DFT results

[r2SCAN+rVV10] clean (111) surface of iridium, band of the bend of CH bonded to two C and Ru (mixed with the C-C stretch of CH bonded to two C and Ru; the highest in wavenumber of 6 such; 2 modes per cell) at the reacting site after the step RuCp2 → Ru(C5H5)* + C5H5*, 1.0 nm² cell (remark: not checked against measurements; the product may have lower forms): surface-normal component of the infrared intensity per cell = 0.0 km/mol
[PBEsol ΔSCF on r2SCAN geometries] 2H-WSe2 in P63/mmc, Ta on W's site next to interstitial H, 2H polytype, at the measured lattice, charge 0, atom: Se with 2 W at 2.54 Å and 1 Ta at 2.55 Å, 2.5 Å from the defect (remark: such values missed their lab check, which had only other elements): binding-energy shift of the Se 3d photoemission peak from its position in the defect-free material = -0.21 eV